First-principles data

P at the Σ9 (221)[1-10] symmetric tilt grain boundary in fcc Ir, one solute atom per 0.89 nm²; r²SCAN (remark: this method missed its lab check); impurity segregation energy from substitutional solution in bulk iridium, energetically most favourable site (negative if bound) -2.12 eV